Computed values

pyrite iridium diselenide by DFT-r2SCAN → bulk modulus 147 GPa